{"compound": "CrRuIrGa", "space_group": "R3m", "method": "HSEsol", "remark": "doubtful", "calculated band gap [eV]": 0.26}
{"compound": "Co3Pt5", "space_group": "Cmmm", "system": "spins ferromagnetic", "method": "r²SCAN", "remark": "doubtful: the run may have ended in a false, metastable or unconverged electronic or spin state", "density of states within about 0.4 eV of the Fermi level [states/eV per atom]": 0.863, "spin polarisation near the Fermi level [%]": -50.80}
{"compound": "tetragonal Nb2MoGa2", "space_group": "P4/mbm", "method": "PBEsol", "calculated band gap [eV]": 0.00}
{"compound": "tetragonal LaCo2Ga2", "space_group": "P4/nmm", "method": "r²SCAN", "density [g/cm³]": 7.737, "mean distance to the nearest neighbour [Å]": 2.555, "lattice constant a [Å]": 4.169, "lattice constant c [Å]": 9.786, "mean distance from the Co site to its first shell of neighbours [Å]": 2.417}
{"compound": "Ca4BiTe2Br", "space_group": "P2", "method": "PET-OMat-S+D3(BJ) (machine-learned potential)", "transverse speed of sound in a polycrystal [km/s]": 2.219, "elastic Debye temperature [K]": 233.1}
{"compound": "monoclinic Zr2Ir2Cu", "space_group": "C2/c", "method": "PET-OMat-S (machine-learned potential)", "remark": "without LO-TO splitting", "highest zone-center phonon frequency [cm-1]": 238}
{"compound": "RbGaTe2", "space_group": "Ama2", "method": "mBJ", "mean electron effective mass [m_e]": 1.04}
{"compound": "tetragonal TaMoCo5Ru", "space_group": "P4/mmm", "method": "r2SCAN+rVV10", "remark": "doubtful: a missing or small moment may come from starting with too little spin, or none", "formation energy [eV/atom]": 0.02}
{"compound": "Zn2Pb2SSe3", "space_group": "P3m1", "method": "MACE-MPA-0 (machine-learned potential)", "remark": "without LO-TO splitting", "highest zone-center phonon frequency [cm-1]": 288}
{"compound": "Sr2MoO5", "space_group": "C2", "method": "r²SCAN", "remark": "doubtful", "hole mass (harmonic mean over directions) [m_e]": 3.124}
{"compound": "CaLaRu4Ge4", "space_group": "P4/mmm", "method": "HSEsol", "calculated band gap [eV]": 0.00}
{"compound": "V5Al4", "space_group": "I4/mmm", "method": "r²SCAN", "lattice constant a [Å]": 8.671, "lattice constant c [Å]": 3.376, "density [g/cm³]": 4.745, "mean distance to the nearest neighbour [Å]": 2.595}